DFT results

With ωB97X-D3(BJ), we obtain for the transition state of the gas-phase oxygen transfer TaHCp2 + N2O → TaH(O)Cp2 + N2 (triplet pathway) a r(N–O) for the bond being broken of 1.31 Å, a Mayer bond order (MBO) of the N–O bond being broken of 1.14, a r_Ta–O (forming bond) of 2.49 Å and a Mayer bond order (MBO) of the Ta–O bond being formed of 0.38. With ωB97X-D3(BJ), we obtain for the first-order saddle point of the gas-phase OAT reaction IrH(PF3)3 + N2O -> IrH(O)(PF3)3 + N2 (S = 1 pathway, step 1 of 2) a N–O distance (bond broken in the reaction) of 1.22 Å, a Mayer bond order of the N–O bond broken in the reaction of 1.44, an Ir–O separation for the bond created by the reaction of 2.52 Å and a MBO of the Ir–O bond that forms in the reaction of 0.17.